Simulation summary

According to r2SCAN on r2SCAN+rVV10 geometries, a surface Ru atom (bonded to 6 Al and 4 Ru, and to Si of the adsorbate; level with the adsorbate-free surface's top heavy atom) beside reacted SiI4 (split into ISi (on Ru) and 3 × I (on Ru)) on bare RuAl(110) (coverage 1.00 per nm²) (remark: other products may be lower) has a Ru Bader charge (ground state) of -2.17 e and a final-state Bader charge of Ru, including the core-hole charge of -1.98 e.
At the r2SCAN on r2SCAN+rVV10 geometries level, a surface Ru atom (bonded to 9 Ru, and to N of the adsorbate; 0.1 Å above the adsorbate-free surface's top heavy atom; one of 4 alike) beside reacted Sn(NMe2)4 (split into C6H18N3Sn (on Ru) and C2H6N (on Ru)) on clean Ru(0001) surface (coverage 0.99 per nm²) (remark: other products may be lower) shows a Ru Bader charge (ground state) of 0.09 e, a final-state Bader charge of Ru, including the core-hole charge of -0.19 e and a peak-to-peak variation of the initial-state ruthenium 3d5/2 shift among like atoms of 0.06 eV.